Relaxed structures from a DFT study of these cases:
- Si on Ga's site with added H near the interface of pseudomorphic Al0.25Ga0.75N on GaN(0001)
- Si on Ga's site near the interface of pseudomorphic Al0.25Ga0.75N on GaN(0001)

They can include metastable forms and reference structures, such as a clean host or a free molecule. Learned potentials proposed many of the starting structures, and made any amorphous part.

A periodic cell (Al20Ga139N160Si, net moment 1 μB), relaxed in r2SCAN:
320
Lattice="12.7344 0 0 0 11.0283 0 0 0 25.7721" pbc="T T T"
N 3.182 1.839 0.665
N 6.365 1.842 0.709
N 9.549 1.84 0.663
N 12.732 1.841 0.71
N 1.588 4.595 0.71
N 4.776 4.596 0.707
N 7.955 4.596 0.71
N 11.142 4.596 0.708
N 3.183 7.355 0.708
N 6.366 7.353 0.663
N 9.549 7.355 0.71
N 12.732 7.353 0.663
N 1.592 10.109 0.71
N 4.773 10.109 0.708
N 7.959 10.109 0.707
N 11.138 10.109 0.709
Ga 1.595 0.923 1.339
Ga 4.769 0.923 1.338
Ga 7.962 0.923 1.337
Ga 11.135 0.923 1.338
Ga 3.182 3.671 1.338
Ga 9.549 3.671 1.339
Ga 1.585 6.437 1.338
Ga 4.779 6.437 1.339
Ga 7.952 6.438 1.34
Ga 11.146 6.437 1.339
Ga 3.182 9.191 1.35
Ga 6.365 9.185 1.339
Ga 12.732 9.185 1.338
Ga 6.365 3.677 1.351
Ga 12.732 3.677 1.35
Ga 9.549 9.192 1.351
N 1.592 0.921 3.293
N 4.772 0.921 3.292
N 7.959 0.921 3.292
N 11.139 0.921 3.292
N 3.182 3.675 3.292
N 6.365 3.677 3.3
N 9.549 3.675 3.293
N 12.732 3.678 3.3
N 1.588 6.436 3.292
N 4.776 6.436 3.292
N 7.955 6.436 3.293
N 11.142 6.436 3.293
N 3.182 9.191 3.3
N 6.365 9.189 3.293
N 9.549 9.191 3.3
N 12.732 9.189 3.292
Ga 3.182 1.839 3.936
Ga 6.365 1.838 3.933
Ga 9.549 1.839 3.936
Ga 12.732 1.838 3.932
Ga 1.591 4.597 3.932
Ga 4.772 4.597 3.933
Ga 7.958 4.597 3.933
Ga 11.14 4.597 3.933
Ga 3.182 7.353 3.932
Ga 6.365 7.354 3.936
Ga 9.549 7.353 3.933
Ga 12.733 7.354 3.936
Ga 1.589 10.111 3.932
Ga 4.774 10.111 3.932
Ga 7.956 10.111 3.933
Ga 11.142 10.111 3.932
N 3.182 1.84 5.89
N 6.365 1.839 5.888
N 9.548 1.839 5.89
N 12.732 1.839 5.888
N 1.59 4.597 5.888
N 4.773 4.597 5.888
N 7.957 4.596 5.889
N 11.14 4.597 5.888
N 3.182 7.353 5.888
N 6.365 7.354 5.891
N 9.549 7.353 5.889
N 12.732 7.354 5.89
N 1.589 10.11 5.888
N 4.774 10.111 5.888
N 7.957 10.111 5.888
N 11.141 10.111 5.888
Ga 1.589 0.92 6.524
Ga 4.774 0.92 6.525
Ga 7.956 0.92 6.527
Ga 11.141 0.92 6.525
Ga 3.182 3.678 6.526
Ga 6.364 3.677 6.525
Ga 9.549 3.678 6.525
Ga 12.732 3.677 6.525
Ga 1.59 6.435 6.525
Ga 4.772 6.434 6.525
Ga 7.957 6.434 6.525
Ga 11.141 6.434 6.525
Ga 3.182 9.191 6.525
Ga 6.365 9.193 6.525
Ga 9.549 9.192 6.525
Ga 12.732 9.192 6.525
N 1.59 0.92 8.481
N 4.774 0.92 8.483
N 7.957 0.92 8.485
N 11.14 0.92 8.483
N 3.183 3.678 8.483
N 6.364 3.677 8.485
N 9.55 3.677 8.482
N 12.732 3.678 8.485
N 1.59 6.435 8.483
N 4.773 6.434 8.482
N 7.957 6.434 8.483
N 11.141 6.434 8.482
N 3.183 9.191 8.486
N 6.366 9.193 8.482
N 9.548 9.192 8.485
N 12.732 9.191 8.483
Ga 3.182 1.839 9.114
Ga 6.365 1.839 9.118
Ga 9.55 1.84 9.115
Ga 12.733 1.837 9.116
Ga 1.591 4.597 9.116
Ga 4.773 4.598 9.119
Ga 7.958 4.595 9.113
Ga 11.139 4.597 9.118
Ga 3.182 7.352 9.118
Ga 6.363 7.354 9.111
Ga 9.55 7.353 9.113
Ga 12.732 7.353 9.115
Ga 1.589 10.111 9.116
Ga 4.775 10.111 9.118
Ga 7.956 10.11 9.119
Ga 11.141 10.111 9.118
N 3.182 1.838 11.071
N 6.365 1.839 11.081
N 9.549 1.841 11.075
N 12.731 1.836 11.077
N 1.592 4.598 11.077
N 4.773 4.599 11.084
N 7.959 4.596 11.075
N 11.136 4.599 11.082
N 3.183 7.349 11.081
N 6.363 7.354 11.07
N 9.55 7.352 11.075
N 12.731 7.352 11.075
N 1.587 10.111 11.076
N 4.778 10.111 11.081
N 7.954 10.11 11.084
N 11.14 10.111 11.081
Ga 1.591 0.92 11.709
Ga 4.772 0.921 11.71
Ga 7.958 0.922 11.709
Ga 11.139 0.921 11.711
Ga 3.181 3.674 11.709
Ga 6.367 3.679 11.702
Ga 9.547 3.677 11.711
Ga 12.733 3.676 11.697
Ga 1.588 6.435 11.711
Ga 4.777 6.437 11.715
Ga 7.955 6.436 11.689
Ga 11.141 6.437 11.711
Ga 3.181 9.192 11.698
Ga 6.364 9.186 11.715
Ga 9.549 9.189 11.702
Ga 12.733 9.19 11.71
N 1.622 0.938 13.674
N 4.747 0.937 13.678
N 7.989 0.938 13.675
N 11.104 0.938 13.679
N 3.183 3.64 13.675
N 9.54 3.649 13.689
N 6.374 3.685 13.666
N 12.731 3.676 13.65
N 1.558 6.453 13.68
N 4.816 6.457 13.693
N 7.926 6.452 13.654
N 11.161 6.456 13.689
N 6.368 9.143 13.693
N 3.183 9.192 13.651
N 9.546 9.18 13.666
N 12.731 9.156 13.676
Al 3.182 1.836 14.273
Ga 6.368 1.841 14.285
Al 9.546 1.842 14.274
Ga 12.733 1.836 14.285
Ga 1.59 4.594 14.285
Ga 4.769 4.594 14.284
Ga 7.958 4.617 14.274
Ga 11.145 4.594 14.282
Al 6.384 7.342 14.273
Ga 9.532 7.343 14.274
Ga 3.182 7.356 14.283
Al 12.729 7.356 14.274
Ga 1.59 10.11 14.285
Ga 4.774 10.108 14.284
Ga 7.957 10.114 14.284
Ga 11.14 10.108 14.285
N 3.187 1.831 16.169
N 6.38 1.903 16.245
N 9.536 1.865 16.171
N 12.727 1.867 16.245
N 1.558 4.576 16.244
N 4.803 4.578 16.243
N 11.172 4.578 16.243
N 6.503 7.274 16.219
N 3.202 7.387 16.245
N 12.709 7.352 16.172
N 1.622 10.085 16.245
N 4.761 10.076 16.246
N 7.987 10.1 16.244
N 11.089 10.072 16.246
N 7.926 4.74 16.294
N 9.409 7.309 16.294
Ga 1.596 0.918 16.848
Ga 4.777 0.927 16.846
Ga 11.126 0.921 16.846
Al 0.002 3.669 16.843
Ga 3.178 3.663 16.848
Al 6.358 3.701 16.849
Ga 1.583 6.435 16.846
Si 7.949 6.439 16.849
Al 3.186 9.191 16.846
Al 9.525 9.187 16.849
Ga 7.963 0.933 16.852
Ga 9.561 3.687 16.856
Ga 4.782 6.419 16.854
Ga 11.141 6.42 16.855
Ga 6.384 9.19 16.855
Ga 12.73 9.186 16.851
N 7.921 6.455 18.638
N 6.365 3.681 18.73
N 12.732 3.676 18.733
N 3.183 9.191 18.733
N 9.545 9.189 18.73
N 1.623 0.938 18.803
N 4.744 0.939 18.8
N 7.99 0.941 18.804
N 11.104 0.939 18.8
N 3.182 3.637 18.802
N 9.548 3.643 18.801
N 1.556 6.453 18.8
N 4.808 6.452 18.799
N 11.17 6.452 18.8
N 6.368 9.152 18.799
N 12.731 9.153 18.804
Ga -0.001 1.843 19.41
Al 3.181 1.837 19.408
Ga 6.364 1.845 19.412
Al 9.549 1.837 19.41
Ga 1.584 4.591 19.411
Ga 4.773 4.59 19.414
Ga 7.95 4.583 19.393
Ga 11.153 4.589 19.416
Al 0.001 7.355 19.409
Ga 3.178 7.362 19.41
Al 6.359 7.357 19.383
Ga 9.558 7.366 19.392
Ga 1.596 10.107 19.412
Ga 4.765 10.108 19.411
Ga 7.963 10.113 19.415
Ga 11.137 10.109 19.41
N 3.183 1.838 21.294
N 9.548 1.841 21.293
N 7.924 4.589 21.339
N 6.379 7.345 21.264
N 9.538 7.386 21.339
N 12.731 7.352 21.293
N 6.367 1.88 21.363
N 12.732 1.876 21.364
N 1.557 4.576 21.364
N 4.806 4.577 21.362
N 11.174 4.577 21.364
N 3.185 7.391 21.362
N 1.623 10.09 21.365
N 4.743 10.089 21.363
N 7.99 10.092 21.363
N 11.105 10.089 21.362
Ga 1.597 0.923 21.974
Ga 4.768 0.924 21.974
Ga 7.964 0.926 21.974
Ga 11.134 0.924 21.974
Al -0.001 3.675 21.974
Ga 3.18 3.667 21.974
Al 6.365 3.68 21.968
Ga 9.548 3.671 21.969
Ga 1.584 6.437 21.973
Ga 4.784 6.438 21.966
Ga 7.95 6.438 21.977
Ga 11.146 6.438 21.968
Al 3.182 9.191 21.973
Ga 6.367 9.179 21.966
Al 9.547 9.19 21.967
Ga 12.733 9.184 21.973
N 1.625 0.94 23.926
N 4.74 0.94 23.925
N 7.992 0.939 23.925
N 11.105 0.94 23.925
N 3.183 3.637 23.925
N 9.546 3.638 23.92
N 6.369 3.679 23.856
N 12.732 3.677 23.862
N 1.555 6.454 23.925
N 4.812 6.456 23.918
N 7.923 6.454 23.922
N 11.173 6.456 23.92
N 6.366 9.147 23.918
N 3.182 9.191 23.861
N 9.549 9.187 23.856
N 12.732 9.151 23.925
Al 3.182 1.839 24.542
Ga 6.366 1.845 24.532
Al 9.549 1.839 24.54
Ga 12.733 1.843 24.534
Ga 1.586 4.594 24.534
Ga 4.779 4.595 24.53
Ga 7.953 4.593 24.535
Ga 11.144 4.594 24.531
Ga 3.183 7.358 24.531
Al 6.365 7.353 24.542
Ga 9.55 7.358 24.535
Al 12.732 7.353 24.54
Ga 1.594 10.108 24.533
Ga 4.771 10.107 24.531
Ga 7.961 10.106 24.53
Ga 11.136 10.107 24.532

A periodic cell (Al20Ga139N160Si, charge +1), relaxed in r2SCAN:
320
Lattice="12.7344 0 0 0 11.0283 0 0 0 25.7721" pbc="T T T"
N 3.183 1.838 0.667
N 6.366 1.841 0.711
N 9.549 1.84 0.665
N 12.733 1.84 0.712
N 1.589 4.595 0.712
N 4.777 4.595 0.709
N 7.956 4.595 0.712
N 11.142 4.595 0.71
N 3.183 7.354 0.71
N 6.366 7.352 0.666
N 9.549 7.354 0.712
N 12.732 7.352 0.665
N 1.592 10.108 0.712
N 4.774 10.108 0.71
N 7.959 10.108 0.709
N 11.139 10.108 0.711
Ga 1.596 0.922 1.34
Ga 4.769 0.922 1.339
Ga 7.963 0.923 1.338
Ga 11.136 0.922 1.339
Ga 3.183 3.671 1.339
Ga 9.55 3.671 1.34
Ga 1.585 6.437 1.339
Ga 4.779 6.436 1.34
Ga 7.952 6.437 1.341
Ga 11.146 6.436 1.34
Ga 6.366 9.185 1.34
Ga 12.733 9.184 1.339
Ga 6.365 3.677 1.352
Ga 12.733 3.677 1.351
Ga 3.183 9.19 1.351
Ga 9.549 9.191 1.352
N 1.592 0.921 3.296
N 4.772 0.92 3.295
N 7.959 0.92 3.294
N 11.139 0.92 3.295
N 3.182 3.675 3.295
N 6.366 3.676 3.303
N 9.549 3.674 3.295
N 12.733 3.677 3.302
N 1.589 6.435 3.295
N 4.776 6.435 3.295
N 7.956 6.435 3.296
N 11.143 6.435 3.295
N 3.182 9.191 3.302
N 6.366 9.189 3.295
N 9.549 9.191 3.303
N 12.733 9.189 3.295
Ga 3.183 1.839 3.936
Ga 6.366 1.837 3.933
Ga 9.549 1.838 3.936
Ga 12.733 1.838 3.933
Ga 1.591 4.596 3.933
Ga 4.773 4.596 3.933
Ga 7.958 4.596 3.934
Ga 11.14 4.596 3.933
Ga -0.001 7.353 3.936
Ga 3.182 7.352 3.933
Ga 6.365 7.353 3.937
Ga 9.55 7.352 3.934
Ga 1.59 10.11 3.933
Ga 4.775 10.11 3.933
Ga 7.957 10.111 3.933
Ga 11.142 10.11 3.933
N 3.183 1.839 5.892
N 6.366 1.838 5.891
N 9.549 1.838 5.892
N 12.733 1.838 5.89
N 1.591 4.596 5.891
N 4.774 4.596 5.89
N 7.958 4.596 5.891
N 11.141 4.596 5.89
N 3.182 7.352 5.89
N 6.365 7.353 5.893
N 9.549 7.353 5.891
N 12.733 7.353 5.892
N 1.59 10.109 5.89
N 4.774 10.11 5.89
N 7.957 10.111 5.89
N 11.141 10.11 5.89
Ga 1.59 0.919 6.524
Ga 4.774 0.919 6.525
Ga 7.957 0.919 6.526
Ga 11.141 0.919 6.525
Ga 3.182 3.677 6.525
Ga 6.365 3.676 6.524
Ga 9.55 3.677 6.524
Ga 12.733 3.677 6.525
Ga 1.591 6.434 6.525
Ga 4.773 6.433 6.525
Ga 7.958 6.434 6.525
Ga 11.141 6.433 6.524
Ga 3.182 9.191 6.525
Ga 6.366 9.192 6.525
Ga 9.549 9.192 6.524
Ga 12.733 9.191 6.525
N 1.59 0.92 8.482
N 4.774 0.919 8.484
N 7.957 0.919 8.486
N 11.14 0.919 8.484
N 3.183 3.678 8.484
N 6.364 3.677 8.486
N 9.55 3.677 8.483
N 12.732 3.677 8.486
N 1.59 6.434 8.484
N 4.773 6.433 8.483
N 7.957 6.434 8.484
N 11.141 6.433 8.483
N 3.183 9.19 8.487
N 6.366 9.192 8.483
N 9.548 9.192 8.486
N 12.732 9.191 8.484
Ga 3.182 1.838 9.113
Ga 6.365 1.838 9.117
Ga 9.55 1.839 9.114
Ga 12.733 1.837 9.115
Ga 1.591 4.597 9.116
Ga 4.773 4.597 9.118
Ga 7.958 4.595 9.112
Ga 11.14 4.597 9.117
Ga 3.182 7.351 9.117
Ga 6.364 7.354 9.11
Ga 9.551 7.353 9.112
Ga 12.733 7.353 9.114
Ga 1.589 10.111 9.115
Ga 4.776 10.11 9.117
Ga 7.956 10.11 9.118
Ga 11.142 10.111 9.117
N 3.183 1.838 11.071
N 6.366 1.839 11.08
N 9.549 1.841 11.075
N 12.732 1.835 11.076
N 1.592 4.597 11.077
N 4.773 4.599 11.083
N 7.959 4.596 11.075
N 11.137 4.598 11.082
N 3.184 7.349 11.081
N 6.364 7.354 11.07
N 9.55 7.351 11.075
N 12.731 7.352 11.075
N 1.588 10.111 11.075
N 4.779 10.11 11.08
N 7.955 10.109 11.084
N 11.141 10.111 11.08
Ga 1.592 0.92 11.708
Ga 4.772 0.921 11.709
Ga 7.959 0.921 11.708
Ga 11.139 0.921 11.71
Ga -0.001 3.675 11.696
Ga 3.181 3.674 11.707
Ga 6.367 3.678 11.701
Ga 9.547 3.676 11.71
Ga 1.588 6.434 11.71
Ga 4.777 6.437 11.714
Ga 7.955 6.435 11.688
Ga 11.141 6.436 11.71
Ga 3.181 9.192 11.697
Ga 6.365 9.186 11.714
Ga 9.549 9.189 11.701
Ga 12.733 9.19 11.709
N 12.731 3.676 13.649
N 3.183 9.192 13.649
N 1.621 0.937 13.672
N 4.747 0.937 13.676
N 7.988 0.938 13.674
N 11.104 0.937 13.677
N 3.183 3.64 13.672
N 9.54 3.65 13.687
N 6.374 3.685 13.664
N 1.557 6.453 13.678
N 4.815 6.457 13.691
N 7.926 6.452 13.652
N 11.161 6.456 13.687
N 6.368 9.143 13.691
N 9.546 9.18 13.665
N 12.731 9.156 13.674
Al 3.182 1.836 14.272
Ga 6.368 1.841 14.284
Al 9.546 1.842 14.272
Ga 12.733 1.836 14.284
Ga 1.59 4.594 14.284
Ga 4.769 4.594 14.283
Ga 7.957 4.617 14.273
Ga 11.145 4.594 14.282
Al 6.384 7.342 14.272
Ga 9.532 7.343 14.273
Ga 3.182 7.356 14.282
Al 12.73 7.356 14.273
Ga 1.59 10.11 14.284
Ga 4.774 10.108 14.282
Ga 7.957 10.114 14.283
Ga 11.141 10.108 14.284
N 3.187 1.831 16.167
N 6.38 1.903 16.243
N 9.536 1.865 16.17
N 12.728 1.866 16.242
N 1.559 4.576 16.241
N 4.803 4.578 16.24
N 11.172 4.578 16.241
N 6.503 7.275 16.218
N 3.203 7.386 16.243
N 12.71 7.352 16.171
N 1.622 10.085 16.242
N 4.762 10.076 16.243
N 7.987 10.1 16.241
N 11.089 10.072 16.243
N 7.927 4.739 16.291
N 9.411 7.309 16.291
Ga 1.596 0.918 16.848
Ga 4.777 0.926 16.846
Ga 11.126 0.921 16.846
Al 0.002 3.669 16.843
Ga 3.178 3.663 16.847
Al 6.358 3.701 16.849
Ga 1.583 6.435 16.846
Si 7.949 6.439 16.848
Al 3.186 9.191 16.845
Al 9.525 9.188 16.849
Ga 7.963 0.933 16.852
Ga 9.562 3.687 16.856
Ga 4.781 6.418 16.855
Ga 11.142 6.419 16.855
Ga 6.385 9.19 16.855
Ga 12.73 9.186 16.851
N 7.922 6.455 18.635
N 6.365 3.681 18.729
N 12.731 3.676 18.731
N 3.183 9.191 18.732
N 9.545 9.189 18.729
N 1.623 0.938 18.801
N 4.744 0.939 18.798
N 7.99 0.941 18.802
N 11.104 0.938 18.798
N 3.182 3.637 18.8
N 9.548 3.643 18.799
N 1.556 6.453 18.798
N 4.808 6.452 18.797
N 11.17 6.452 18.799
N 6.368 9.153 18.797
N 12.731 9.153 18.802
Ga -0.001 1.843 19.411
Al 3.182 1.837 19.409
Ga 6.364 1.844 19.412
Al 9.549 1.837 19.41
Ga 1.584 4.591 19.411
Ga 4.773 4.589 19.415
Ga 7.95 4.582 19.393
Ga 11.153 4.589 19.417
Al 0.001 7.355 19.409
Ga 3.178 7.362 19.411
Al 6.359 7.356 19.382
Ga 9.558 7.366 19.393
Ga 1.596 10.107 19.412
Ga 4.765 10.108 19.411
Ga 7.963 10.113 19.416
Ga 11.137 10.109 19.411
N 3.184 1.837 21.294
N 9.548 1.841 21.293
N 7.924 4.589 21.338
N 6.379 7.345 21.264
N 9.539 7.385 21.338
N 12.732 7.352 21.292
N 6.367 1.879 21.362
N 12.732 1.875 21.363
N 1.557 4.576 21.363
N 4.806 4.577 21.362
N 11.174 4.577 21.363
N 3.185 7.39 21.362
N 1.623 10.09 21.364
N 4.744 10.089 21.362
N 7.99 10.092 21.362
N 11.106 10.089 21.362
Ga 1.597 0.923 21.975
Ga 4.768 0.923 21.975
Ga 7.964 0.925 21.976
Ga 11.134 0.923 21.975
Al 0 3.675 21.975
Ga 3.181 3.667 21.975
Al 6.366 3.68 21.968
Ga 9.549 3.671 21.97
Ga 1.584 6.436 21.974
Ga 4.784 6.438 21.967
Ga 7.95 6.438 21.978
Ga 11.147 6.438 21.97
Ga -0.001 9.183 21.974
Al 3.182 9.191 21.974
Ga 6.367 9.179 21.967
Al 9.548 9.19 21.968
N 1.625 0.94 23.927
N 4.74 0.939 23.926
N 7.992 0.939 23.925
N 11.105 0.939 23.926
N 3.183 3.637 23.926
N 9.546 3.638 23.921
N 6.369 3.679 23.857
N 12.732 3.677 23.863
N 1.556 6.454 23.925
N 4.812 6.455 23.919
N 7.923 6.454 23.923
N 11.173 6.455 23.92
N 6.366 9.147 23.919
N 3.183 9.191 23.863
N 9.549 9.187 23.857
N 12.732 9.151 23.926
Al 3.183 1.838 24.543
Ga 6.366 1.844 24.533
Al 9.549 1.839 24.541
Ga 12.733 1.843 24.535
Ga 1.587 4.593 24.535
Ga 4.779 4.594 24.531
Ga 7.954 4.593 24.536
Ga 11.144 4.594 24.532
Ga 3.183 7.357 24.532
Al 6.366 7.353 24.543
Ga 9.55 7.357 24.536
Al 12.733 7.353 24.541
Ga 1.595 10.107 24.535
Ga 4.771 10.106 24.532
Ga 7.962 10.105 24.531
Ga 11.136 10.107 24.533

A periodic cell (Al20Ga139N160Si, charge +1), relaxed in HSE06:
320
Lattice="12.7344 0 0 0 11.0283 0 0 0 25.7721" pbc="T T T"
N -0.001 1.841 0.711
N 3.183 1.838 0.666
N 6.367 1.842 0.709
N 9.55 1.84 0.665
N 1.589 4.594 0.711
N 4.777 4.595 0.708
N 7.956 4.595 0.711
N 11.143 4.595 0.709
N 3.184 7.354 0.709
N 6.367 7.352 0.666
N 9.549 7.355 0.711
N 12.733 7.352 0.665
N 1.593 10.108 0.711
N 4.774 10.108 0.709
N 7.96 10.108 0.708
N 11.139 10.108 0.709
Ga 1.596 0.922 1.337
Ga 4.77 0.922 1.336
Ga 7.963 0.922 1.335
Ga 11.136 0.922 1.337
Ga -0.001 3.677 1.349
Ga 3.183 3.671 1.336
Ga 9.55 3.671 1.338
Ga 1.586 6.437 1.336
Ga 4.779 6.436 1.337
Ga 7.953 6.437 1.339
Ga 11.146 6.436 1.337
Ga 3.183 9.19 1.349
Ga 6.367 9.185 1.337
Ga 12.733 9.185 1.336
Ga 6.366 3.677 1.35
Ga 9.549 9.191 1.35
N 1.593 0.92 3.295
N 4.773 0.92 3.293
N 7.96 0.92 3.293
N 11.139 0.92 3.294
N 3.183 3.675 3.293
N 6.366 3.677 3.302
N 9.55 3.675 3.294
N 12.733 3.677 3.302
N 1.589 6.435 3.293
N 4.776 6.435 3.294
N 7.956 6.435 3.295
N 11.143 6.435 3.294
N 3.183 9.191 3.301
N 6.366 9.189 3.294
N 9.549 9.191 3.302
N 12.733 9.189 3.293
Ga -0.001 1.838 3.931
Ga 3.183 1.839 3.934
Ga 6.366 1.837 3.931
Ga 9.55 1.838 3.934
Ga 1.592 4.596 3.931
Ga 4.773 4.596 3.931
Ga 7.959 4.596 3.932
Ga 11.141 4.596 3.931
Ga -0.001 7.353 3.934
Ga 3.182 7.352 3.931
Ga 6.366 7.353 3.935
Ga 9.55 7.352 3.932
Ga 1.59 10.11 3.931
Ga 4.775 10.11 3.931
Ga 7.957 10.111 3.931
Ga 11.143 10.11 3.931
N 3.183 1.839 5.892
N 6.366 1.838 5.89
N 9.549 1.838 5.892
N 12.733 1.838 5.89
N 1.591 4.596 5.89
N 4.774 4.596 5.89
N 7.958 4.596 5.891
N 11.141 4.596 5.89
N -0.001 7.353 5.892
N 3.183 7.352 5.89
N 6.366 7.353 5.892
N 9.55 7.353 5.891
N 1.591 10.11 5.89
N 4.775 10.11 5.89
N 7.958 10.111 5.89
N 11.142 10.11 5.89
Ga 1.59 0.919 6.523
Ga 4.775 0.919 6.524
Ga 7.957 0.919 6.525
Ga 11.142 0.919 6.524
Ga -0.001 3.677 6.524
Ga 3.183 3.677 6.524
Ga 6.365 3.676 6.523
Ga 9.55 3.677 6.523
Ga 1.591 6.434 6.524
Ga 4.773 6.433 6.523
Ga 7.958 6.434 6.523
Ga 11.142 6.433 6.523
Ga 3.183 9.191 6.524
Ga 6.366 9.192 6.523
Ga 9.55 9.192 6.523
Ga 12.733 9.191 6.524
N 1.59 0.919 8.482
N 4.775 0.919 8.484
N 7.957 0.919 8.487
N 11.141 0.919 8.484
N 3.183 3.678 8.485
N 6.365 3.677 8.486
N 9.55 3.677 8.484
N 12.732 3.677 8.487
N 1.591 6.434 8.485
N 4.773 6.433 8.484
N 7.958 6.434 8.484
N 11.142 6.433 8.484
N 3.183 9.19 8.487
N 6.366 9.192 8.484
N 9.549 9.192 8.486
N 12.732 9.191 8.485
Ga -0.001 1.837 9.115
Ga 3.182 1.838 9.112
Ga 6.365 1.838 9.116
Ga 9.55 1.839 9.114
Ga 1.592 4.597 9.115
Ga 4.773 4.597 9.117
Ga 7.959 4.595 9.111
Ga 11.14 4.597 9.116
Ga -0.001 7.353 9.114
Ga 3.183 7.351 9.117
Ga 6.364 7.354 9.109
Ga 9.551 7.353 9.111
Ga 1.589 10.111 9.114
Ga 4.776 10.11 9.117
Ga 7.956 10.11 9.118
Ga 11.142 10.111 9.117
N 3.183 1.838 11.072
N 6.366 1.839 11.081
N 9.55 1.841 11.076
N 12.732 1.835 11.077
N 1.593 4.597 11.078
N 4.774 4.599 11.084
N 7.96 4.596 11.076
N 11.137 4.598 11.083
N 3.184 7.349 11.082
N 6.364 7.354 11.07
N 9.551 7.351 11.076
N 12.732 7.352 11.076
N 1.588 10.111 11.076
N 4.779 10.11 11.081
N 7.955 10.109 11.085
N 11.141 10.111 11.081
Ga 1.593 0.92 11.708
Ga 4.772 0.921 11.709
Ga 7.96 0.922 11.708
Ga 11.139 0.921 11.71
Ga -0.001 3.675 11.696
Ga 3.182 3.673 11.707
Ga 6.368 3.678 11.7
Ga 9.547 3.676 11.71
Ga 1.588 6.435 11.71
Ga 4.778 6.437 11.714
Ga 7.955 6.436 11.688
Ga 11.142 6.436 11.71
Ga -0.001 9.189 11.709
Ga 3.182 9.192 11.697
Ga 6.365 9.185 11.714
Ga 9.55 9.189 11.701
N 12.731 3.676 13.649
N 1.621 0.937 13.673
N 4.749 0.936 13.677
N 7.988 0.937 13.675
N 11.106 0.937 13.678
N 3.183 3.641 13.674
N 6.375 3.685 13.665
N 9.54 3.651 13.688
N 1.559 6.453 13.679
N 4.815 6.456 13.692
N 7.928 6.451 13.653
N 11.16 6.455 13.688
N 6.369 9.144 13.691
N 3.183 9.192 13.65
N 9.546 9.179 13.666
N 12.731 9.157 13.675
Ga -0.001 1.838 14.284
Al 3.183 1.836 14.271
Ga 6.369 1.842 14.285
Al 9.546 1.842 14.272
Ga 1.589 4.594 14.284
Ga 4.771 4.594 14.283
Ga 7.957 4.617 14.274
Ga 11.146 4.593 14.282
Al 6.385 7.342 14.27
Ga 9.532 7.344 14.274
Ga 3.183 7.357 14.283
Al 12.73 7.356 14.272
Ga 1.592 10.11 14.284
Ga 4.773 10.107 14.283
Ga 7.958 10.113 14.283
Ga 11.14 10.107 14.285
N 3.187 1.831 16.168
N 6.38 1.902 16.244
N 9.537 1.865 16.171
N 12.728 1.866 16.243
N 1.56 4.577 16.242
N 4.803 4.579 16.241
N 11.172 4.578 16.241
N 6.504 7.274 16.22
N 3.204 7.385 16.244
N 12.709 7.351 16.172
N 1.622 10.085 16.243
N 4.764 10.076 16.244
N 7.987 10.1 16.242
N 11.09 10.072 16.244
N 7.929 4.741 16.292
N 9.411 7.308 16.292
Ga 1.598 0.918 16.847
Ga 4.777 0.927 16.845
Ga 11.125 0.922 16.845
Al 0.002 3.669 16.842
Ga 3.178 3.661 16.847
Al 6.357 3.701 16.849
Ga 1.583 6.436 16.845
Si 7.95 6.439 16.847
Al 3.187 9.191 16.845
Al 9.525 9.188 16.849
Ga 12.73 9.184 16.85
Ga 7.964 0.935 16.851
Ga 9.562 3.687 16.855
Ga 4.784 6.419 16.855
Ga 11.143 6.419 16.855
Ga 6.386 9.188 16.855
N 7.923 6.454 18.634
N 6.366 3.682 18.73
N 12.732 3.676 18.732
N 3.184 9.191 18.733
N 9.545 9.189 18.73
N 1.623 0.937 18.801
N 4.745 0.939 18.798
N 7.99 0.94 18.802
N 11.105 0.938 18.798
N 3.182 3.638 18.8
N 9.548 3.644 18.798
N 1.557 6.453 18.798
N 4.807 6.451 18.797
N 11.17 6.451 18.798
N 6.369 9.153 18.797
N 12.731 9.154 18.802
Ga -0.001 1.844 19.409
Al 3.182 1.837 19.407
Ga 6.365 1.846 19.411
Al 9.55 1.837 19.409
Ga 1.583 4.591 19.41
Ga 4.774 4.589 19.414
Ga 7.95 4.582 19.391
Ga 11.154 4.589 19.416
Al 0.002 7.355 19.407
Ga 3.179 7.363 19.41
Al 6.359 7.357 19.381
Ga 9.558 7.367 19.39
Ga 1.597 10.107 19.411
Ga 4.764 10.108 19.41
Ga 7.964 10.112 19.415
Ga 11.136 10.108 19.41
N 3.184 1.837 21.294
N 9.549 1.841 21.293
N 7.925 4.59 21.337
N 6.379 7.345 21.263
N 9.539 7.384 21.336
N 12.732 7.352 21.292
N 6.367 1.879 21.361
N 12.732 1.875 21.363
N 1.558 4.577 21.363
N 4.806 4.577 21.361
N 11.174 4.577 21.362
N 3.185 7.389 21.361
N 1.623 10.09 21.363
N 4.745 10.089 21.361
N 7.99 10.092 21.361
N 11.107 10.09 21.361
Ga 1.599 0.923 21.973
Ga 4.767 0.924 21.973
Ga 7.965 0.926 21.974
Ga 11.133 0.924 21.973
Al 0 3.675 21.974
Ga 3.181 3.666 21.973
Al 6.366 3.68 21.967
Ga 9.549 3.67 21.968
Ga 1.583 6.437 21.973
Ga 4.786 6.439 21.965
Ga 7.95 6.439 21.976
Ga 11.148 6.438 21.968
Ga -0.001 9.182 21.973
Al 3.183 9.191 21.973
Ga 6.368 9.178 21.965
Al 9.548 9.19 21.967
N 1.625 0.94 23.925
N 4.741 0.939 23.924
N 7.992 0.938 23.924
N 11.106 0.939 23.924
N 3.184 3.637 23.925
N 9.547 3.639 23.919
N 6.37 3.679 23.856
N 12.733 3.677 23.863
N 1.557 6.453 23.924
N 4.812 6.455 23.917
N 7.924 6.453 23.921
N 11.173 6.455 23.919
N 6.367 9.147 23.918
N 3.183 9.191 23.862
N 9.549 9.187 23.856
N 12.733 9.151 23.924
Ga -0.001 1.843 24.533
Al 3.183 1.838 24.541
Ga 6.367 1.845 24.531
Al 9.549 1.839 24.54
Ga 1.586 4.593 24.533
Ga 4.78 4.594 24.529
Ga 7.953 4.593 24.534
Ga 11.145 4.594 24.53
Ga 3.184 7.358 24.53
Al 6.366 7.353 24.541
Ga 9.55 7.358 24.534
Al 12.733 7.353 24.539
Ga 1.596 10.107 24.532
Ga 4.771 10.106 24.53
Ga 7.963 10.105 24.529
Ga 11.136 10.106 24.531
